Simulation summary

Formula & Space group & Case & Method & Remark & Surface energy γ [J/m2] & experiment \\
\hline
NaNbO$_2$ & P6$_3$/mmc & (0001)-oriented surface & r2SCAN+rVV10 & - & 1.32 & - \\
Hf$_5$Ge$_4$ & Pnma & (121)-oriented surface & r2SCAN & - & 1.79 & - \\
TiIrGe & Ima2 & (101)-oriented surface & PBEsol & - & 1.70 & - \\
CaHfO$_3$ & R3c & (02$\bar{2}$1)-oriented surface & r2SCAN & - & 1.62 & - \\
BaZnGa$_3$ & I4mm & (110)-oriented surface & r2SCAN & - & 0.86 & - \\
Ti$_6$ZnSn & Pm$\bar{3}$ & (111)-oriented surface & r2SCAN & - & 1.81 & - \\
LuAcO3 & Pnma & (100) surface & r2SCAN & - & 1.17 & - \\
Cu$_2$InAlSe$_4$ & I$\bar{4}$ & (121)-oriented surface & r2SCAN & may be polar & 0.57 & - \\
Rb$_2$GeSe$_3$ & C2/m & (20$\bar{1}$)-oriented surface & r2SCAN+rVV10 & - & 0.26 & - \\
Sc$_2$Mg$_2$Ni & I4/mmm & (001)-oriented surface, no spin & r2SCAN+rVV10 & - & 0.95 & - \\
Ag$_3$Sb$_4$Te$_8$ & C2/m & (20$\bar{1}$)-oriented surface & r2SCAN+rVV10 & - & 0.40 & - \\
Gd4Bi3 & I-43d & (310) surface & r2SCAN+rVV10 & - & 0.97 & - \\
LiRuIn$_2$ & Fm$\bar{3}$m & (111)-oriented surface & r2SCAN & - & 0.94 & - \\
Y5Si3 & P63/mcm & (0001) surface & r2SCAN & - & 1.18 & - \\
NiRh3Cd2 & R-3m & (0001) surface, no spin & r2SCAN & - & 1.61 & - \\
Cu2HgSiSeS3 & Cm & (010) surface & r2SCAN & - & 0.49 & - \\
AgZnInSe3 & Cm & (001) surface & r2SCAN+rVV10 & - & 0.52 & - \\
Mg$_3$MnNi$_8$ & R3m & (02$\bar{2}$1)-oriented surface & r2SCAN & - & 1.92 & - \\
Zr3Se & P42/n & (001) surface & r2SCAN & - & 1.52 & - \\
diamond-cubic Ge & Fd$\bar{3}$m & (110)-oriented surface & r2SCAN & - & 1.21 & Ge (Fd-3m): surface energy 1.06 J/m² ({111} implied) \\
Td-NbIrTe4 & Pmn21 & (001) surface & r2SCAN+rVV10 & - & 0.20 & - \\
MgAg$_6$Zn$_6$ & R$\bar{3}$ & (52$\bar{7}$0)-oriented surface & r2SCAN & - & 0.98 & - \\
HfTiAl & P$\bar{3}$m1 & (10$\bar{1}$0)-oriented surface & r2SCAN & - & 2.11 & - \\
defect chalcopyrite ZnGa$_2$Se$_4$ & - & (101)-oriented surface & r2SCAN+rVV10 & - & 0.62 & - \\